Calculated properties

When V_O in a-In-Ga-O (In:Ga = 1:1) (180-atom supercell, sample 1) is calculated with HISS + transition-state theory with r2SCAN prefactors (remark: a learned potential made the glass; not checked against measurements), the log10 of the diffusion pre-exponential factor D0 in cm²/s, charge state +2, 100 to 400 °C is -2.6.
We ran HISS + transition-state theory with r2SCAN prefactors on V_O in a-In-Ga-O (In:Ga = 3:1) (180-atom supercell, sample 6) (remark: a learned potential made the glass; not checked against measurements; corrected for the glass's own relaxation) and found that its log10 of the diffusion pre-exponential factor D0 in cm²/s, charge state +2, 100 to 400 °C is -1.5.
When interstitial H in amorphous In-Ga-Zn oxide (In:Ga:Zn = 1:3:6) (154-atom sample no. 7) is calculated with DD-PBE0 + transition-state theory with r2SCAN prefactors (remark: a learned potential made the glass; the activation energy is too high, to judge by measurements), the log10 of the diffusion pre-exponential factor D0 in cm²/s, charge state +1, 100 to 400 °C is -1.2.
We ran HISS + transition-state theory with r2SCAN prefactors on amorphous indium gallium zinc oxide (In:Ga:Zn = 5:1:6 in atomic ratio) with interstitial hydrogen (162-atom supercell, sample 2) (remark: a learned potential made the glass; the activation energy is too high, to judge by measurements) and found that its log10 of the diffusion pre-exponential factor D0 in cm²/s, charge state +1, 100 to 400 °C is -0.3.
We ran r2SCAN + transition-state theory on amorphous indium gallium zinc oxide (In:Ga:Zn = 3:1:1 in atomic ratio) with interstitial hydrogen (168-atom supercell, sample 8) (remark: a learned potential made the glass; the activation energy is too high, to judge by measurements) and found that its log10 of the diffusion pre-exponential factor D0 in cm²/s, charge state +1, 100 to 400 °C is -0.3.
We ran HISS + transition-state theory with r2SCAN prefactors on H_i defect in amorphous In-Zn oxide, cation ratio In:Zn = 1:2 (156-atom supercell, sample 2) (remark: a learned potential made the glass; the activation energy is too high, to judge by measurements; corrected for the glass's own relaxation) and found that its log10 of the diffusion pre-exponential factor D0 in cm²/s, charge state +1, 100 to 400 °C is -0.7.